Computed values

Formula  Symmetry  System  Method  Remark  Result
Sr₂ZrHfO₆  #123  on the lattice of Sr2ZrTiO6  DFT-LDA  -  electron band mass 0.46 m_e
ZrTi2NbSi8  Pm  -  MS2  -  electronic density of states near the Fermi level (within about 0.4 eV) 0.337 states/eV per atom
Cs₂PbCl₃I₃  #160  -  DFT (PBEsol)  -  volume per atom 39.0 Å3/atom
HZO  #115  -1% biaxial strain in the (001) plane  DFT (PBEsol)  -  lowest zone-center optical phonon frequency (negative if imaginary) 114.9 cm-1
Sn₅SSe₉  #156  -  PBE+D3(BJ)  -  electron band mass 0.27 m_e
ScGaN₂  #166  on the lattice of ScInN2  PET-MAD-S 1.6 (machine-learned potential)  -  elastic stiffness coefficient c11 256.5 GPa; elastic stiffness coefficient c12 55.88 GPa; elastic stiffness coefficient c13 5.13 GPa; elastic stiffness coefficient c33 314.0 GPa; elastic stiffness coefficient c44 20.08 GPa
Sn₄GeSi₃  #6  -  LAK  doubtful: it includes the strain energy of another functional's geometry  formation energy 0.20 eV atom⁻¹
TiSSe  #164  at 2 GPa  DFT-LDA  -  theoretical VBM–CBM gap 0.00 eV